Simulation summary

| compound | symmetry | case | functional | Bader charge of H [e] | Bader volume of H [Å³] |
|---|---|---|---|---|---|
| MoSi2 | I4/mmm | interstitial H, most stable site, H next to 2 Si and 2 Mo | r2SCAN | -0.61 | 3.8 |